DFT results

Compound  Symmetry  System  Theory  Calculated min. direct gap [eV]
monoclinic SnSiO4  P2  [010] axis strained by -4.5%, remaining dimensions unchanged  LAK  2.970